1. CaIrAs (Pnma): r2SCAN bulk modulus 112 GPa